hexagonal AlC2 (P6/mmm), lattice fixed to that of AlB2; LDA; DOS within ~0.2 eV of EF: 0.429 states/eV per atom; mean magnitude of the group velocity on the Fermi surface: 8.491 10⁵ m/s
In3AlAs3P (Pmm2); r2SCAN; atomic volume: 26.2 Å3/atom